AgFeBr5 (space group C2/c) by r2SCAN+U+rVV10 => maximum local spin magnetic moment μ_spin within a sphere 3.84 Bohr magnetons, energy of the lowest competing magnetic order relative to the lowest altermagnetic order -19 meV per magnetic atom
MnFeNb4O12 (space group P21) by r2SCAN+U => incompressibility 152 GPa